Simulation summary

Calculations on ordered AlP$_{0.25}$As$_{0.75}$ [P-4m2] with GFN1-xTB (tight binding) (remark: without LO-TO splitting) yield a highest Γ-point phonon frequency of 408 cm⁻¹.